Simulation summary

Task: estimate the harmonic transition-state theory on RPBE//rev-vdW-DF2 result for the TiBr_ads → Ti_ads + Br_ads step on Si-terminated TiSi2(111) with the C54 structure.
Answer: log10(k_f/s⁻¹) at 200 °C 0.9, log10(k_f/s⁻¹) at 300 °C 3.1, log10(k_f/s⁻¹) at 400 °C 4.7 and log₁₀(k_−1/s⁻¹), reverse step, per site with θ = 1 for each reacting adsorbate, T = 300 °C 13.1

Q: What does LAK on r2SCAN geometries give for an O atom (bonded to 1 In, 1 Ga and 1 Zn; 3.04 Å from the defect) at an O vacancy (charge 0; the missing O was bonded to 1 In and 2 Zn; nearest metals In at 1.7 Å, Zn at 1.7 Å, Zn at 2.9 Å, Ga at 3.1 Å and Ga at 3.3 Å) in low-density amorphous structure of InGaZnO4 at 5.24 grams per cubic centimetre (remark: such values missed their lab check; a learned potential made the glass)?
A: The C_Q(¹⁷O) is 3.79 MHz.

Task: estimate the transition-state theory on HSE06-D3(BJ)//r2SCAN+rVV10 result for the reaction C-H* + RuO4 → C-(RuO4·H)* at a full inhibitor layer of butanoic acid (bound by nPrCOOH + OH* → C4H7O2* + H2O; 0.7 per nm²) on methylated amorphous SiO2 (a model of SiOCH), with 2.8 Si-CH3 and 1.4 OH per nm² (1.45 nm² cell, gas at 10 Pa) (remark: not checked against measurements; one patch of a glass that a learned potential made; the slab may have a lower form; with estimated vibrations).
Answer: log₁₀ of the net reaction rate per surface site (s⁻¹) at 150 °C, side reactions ignored -7.6, log₁₀ of the net reaction rate per surface site (s⁻¹) at 250 °C, side reactions ignored -6.1 and log₁₀ of the net reaction rate per surface site (s⁻¹) at 350 °C, side reactions ignored -5.1

Q: What does r2SCAN+rVV10//rev-vdW-DF2 give for CH3CH2I* decomposition to CH2CH2I* + H* over Ru(0001) in the presence of coadsorbed ethylcyclopentadienyl (EtCp) at 1.9 nm⁻² (1.59 nm² cell) (remark: the same calculation in rev-vdW-DF2 missed its lab check on clean surfaces' barriers; the saddle is mainly another motion than the bond's breaking; a reactant or product has no intact minimum; the clean surface's cell may differ in width; the clean surface's value is doubtful; further bonds break past the saddle)?
A: The TS energy shift, covered minus clean surface, gas-referenced is 0.22 eV.

Task: estimate the RPBE//r2SCAN+rVV10 result for the removal of one surface atom as H2O(g) on initially bare a-HfO2 with 10.0 HCl adsorbed per nm² (1.20 nm² cell) (remark: not checked against measurements; a rebuilt layer, which a real surface needn't reach; an upper bound; one patch of a glass that a learned potential made).
Answer: ΔE_removal at the most favorable site found, with any ligands drawn from the surface 0.23 eV

Q: What does rev-vdW-DF2//r2SCAN+rVV10 give for the reaction Ga(C2H5)2* → GaC2H5* + H* + C2H4(g) (β-hydride elimination; the group's β H atom goes to a surface Si atom that is three or more bonds from its site) at the two atoms of one dimer (Si-Ga(C2H5)2 and Si-H) on otherwise unpassivated Si(001)-(2×1) (2.36 nm² cell) (remark: not checked against measurements; the surface rearranged as it relaxed)?
A: The desorption energy of the gas-phase product is 0.36 eV.